Compound	Case	Method	Remark	Result
amorphous In-Ga-Zn-O (In:Ga:Zn = 4:1:1)	O atom (bonded to 4 In; 3.29 Å from the defect) at an O vacancy (charge 0; the missing O was bonded to 3 In and 1 Ga; nearest metals Ga at 1.5 Å, In at 1.8 Å, In at 2.3 Å, In at 2.8 Å and In at 3.8 Å)	HSE06 on r2SCAN geometries	such values missed their lab check; a learned potential made the glass	¹⁷O quadrupole coupling constant (C_Q) -2.23 MHz
amorphous InGaZnO4	O atom (bonded to 1 In, 1 Ga and 1 Zn at 1.82 to 2.12 Å), defect-free, quenched sample 8	r2SCAN	such values missed their lab check; a learned potential made the glass	¹⁷O quadrupole coupling constant (C_Q) 4.51 MHz; η_Q 0.66
amorphous In-Zn-O with In:Zn = 2:1	O atom (bonded to 2 In and 1 Zn; 3.52 Å from the defect) at an O vacancy (charge +2; the missing O was bonded to 4 In; nearest metals In at 2.0 Å, In at 2.1 Å, In at 2.3 Å, In at 2.6 Å and In at 3.4 Å)	HSE06 on r2SCAN geometries	such values missed their lab check; a learned potential made the glass	¹⁷O quadrupole coupling constant (C_Q) 5.34 MHz
amorphous In-Ga-Zn-O (In:Ga:Zn = 1:3:6)	O atom (bonded to 1 In, 1 Ga and 2 Zn; 3.65 Å from the defect) at an O vacancy (charge 0; the missing O was bonded to 2 Ga and 1 Zn; nearest metals Ga at 1.3 Å, Ga at 1.3 Å, Zn at 3.0 Å, Zn at 3.0 Å and Zn at 3.5 Å)	HSE06 on r2SCAN geometries	such values missed their lab check; a learned potential made the glass; includes a lasting rearrangement of the glass; the sign means little, as η is near 1	¹⁷O quadrupole coupling constant (C_Q) -2.22 MHz